Computed values

Formula & Symmetry & Case & Method & Remark & Result \\
\hline
TiNiSi & #216 & - & PBEsol & doubtful & relative permittivity ε_r (electronic contribution, averaged over directions) 21.31; directionally averaged long-wavelength refractive index 4.616 \\
TaNbAsP & Imm2 & - & PET-MAD-S 1.6 (machine-learned potential) & - & cell volume per atom 16.7 Å^3/atom \\
Si2CGe & #156 & Si-site Sb (3-fold site), 1-in-18 replacement & PBE & - & substitution energy E_sub 0.59 eV \\
ordered Cd0.5Hg0.5S0.25Se0.75 & #6 & - & MACE-MPA-0 (machine-learned potential) & - & cell volume per atom 29.6 Å^3/atom \\
FePtNi2 & #47 & (110) slab, film thickness 4.2 Å & PBE & - & work function φ 5.10 eV \\
CuPt-ordered GaP0.5As0.5 & - & neutral vacancy on the As sublattice, 28-atom cell, chemical potentials of the pure elements & PBE & - & energy of formation 3.00 eV \\
Cs4IrPtF12 & #164 & neutral vacancy on the Cs sublattice (site 2 of 2), 36-site supercell & PBE & - & net spin magnetic moment per cell 3 μB; max. atomic spin moment m_s 0.701 μB \\
Cu8O2SeS & #216 & - & PBEsol & doubtful & relative permittivity ε_r (electronic contribution, averaged over directions) 9.025; directionally averaged long-wavelength refractive index 3.004 \\